Calculated properties

- clean (110) surface of tungsten, surface W atom (bonded to 10 W, and to S of the adsorbate; level with the adsorbate-free surface's top heavy atom) beside reacted MeSO3H (split into CH3O2S (on W) and OH (on W)), adsorbate coverage of 0.88 per nm²: r2SCAN on r2SCAN+rVV10 geometries (remark: other products may be lower) net Bader charge of the tungsten atom in the ground state 0.12 e, Bader charge on W in the core-hole state, including the charge of the hole -0.47 e